Simulation summary

zinc blende aluminum monophosphide (F-43m), interstitial Au, optimal growth conditions for doping, Au at 0 eV on a chemical-potential scale where the pure element is 0 by r²SCAN with HSE06 band edges (remark: a lower state may be missing; not checked against measurements) -> formation energy with Fermi level at valence band top (charge +2) 1.24 eV, formation energy with Fermi level at valence band top (charge +1) 1.18 eV, formation energy with Fermi level at valence band top (charge -1) 5.32 eV, formation energy with Fermi level in mid gap 2.33 eV
clean Pt(111), ordered monolayer of the phosphonic acid C11H25O4P (R-PO(OH)2 → RPO3H* + ½ H2, R = 11-hydroxyundecyl), 3.75 × 10¹⁴ molecules/cm², 1 per cell by rev-vdW-DF2 (remark: this kind of calculation missed its lab check) -> monolayer thickness (from the uncoated surface's top atom to the molecules', not counting H) 12.7 Å
ScAl (Pm-3m), isolated [100] nanowire with a diameter of 1.08 nm, made, modeled as a periodic Al8Sc8 cell of 16 atoms by r2SCAN meta-GGA (remark: not checked against measurements; magnetic here, unlike the bulk, perhaps spuriously) -> excess energy over the bulk crystal (0 K) 0.693 eV/atom, excess energy per nominal surface area (0 K) 1.56 J/m²
one H sitting in an O vacancy of amorphous Sn-Zn oxide having Sn:Zn = 2:1, averaged across sites by HSE06 (relaxed in HSE06) (remark: a learned potential made the glass; not checked against measurements; the RPA puts such levels lower in energy; some of its traps are shallow in r2SCAN, and may ionise in a larger cell; at some sites another trap is over 1 eV lower) -> transition level below conduction band (+1/-1) -0.72 eV, transition level below conduction band (+1/-1, after any downhill hop at each charge) -0.94 eV